First-principles data

A Se atom (bonded to 2 H, and to Al of the surface) of intact adsorbed H2Se on clean α-Al$_{2}$O$_{3}$(0001) surface (adsorbed at an areal density of 0.73/nm²) was studied in PBEsol ΔSCF on r²SCAN+rVV10 geometries (remark: its lab check passed, but had no case like this; its calibration, in a metal, may not carry over; at best metastable, as a reacted form is lower), where its Se 3d5/2 core-level binding energy (CLBE, from the surface's pre-adsorption vacuum level, aligned to one measured peak) equals 61.72 eV.